DFT results

When (CH3)2NH adsorbed on the clean Rh(111) surface (molecular adsorption, coverage 1.01 nm⁻²) is calculated with vdW-DF2, the shortest bond from adsorbate N to surface Rh is 2.27 Å.